Simulation summary

Within r2SCAN, TeSeO₆ (R3̄, rhombohedral) is found to have an enthalpy of formation of -0.55 eV/atom.
CoSiO₃ (Pmma, orthorhombic) was studied in r2SCAN+rVV10, where its enthalpy of formation equals -2.19 eV/atom.
Within HSE06, the lanthanum sulfide LaS₂ (C2/m, monoclinic) (remark: doubtful: it includes the strain energy of another functional's geometry) is found to have an enthalpy of formation of -2.04 eV/atom. When LaS2 (phase not stated) is measured, the formation enthalpy is -156.7 kcal/mol, or -2.265 eV/atom (298 K).
Cd₆Se₃TeS₂ (P31m, trigonal) was studied in PBEsol, where its enthalpy of formation equals -0.56 eV/atom.
Within r2SCAN+D3(BJ), ordered Sr₀.₅Ca₀.₅Mg₂SiSn (Amm2, orthorhombic) (remark: doubtful: it includes the strain energy of another functional's geometry) is found to have an enthalpy of formation of -0.40 eV/atom.
Within PBEsol, the strontium silver telluride SrAg₂Te₂ (I4/mmm, tetragonal) is found to have an enthalpy of formation of -0.67 eV/atom.
Within r2SCAN-L, TaCuSn (P63/mmc) is found to have an enthalpy of formation of 0.19 eV/atom.
intermetallic HfRuPdGa (I4̄m2, tetragonal) was studied in PBEsol, where its enthalpy of formation equals -0.67 eV/atom.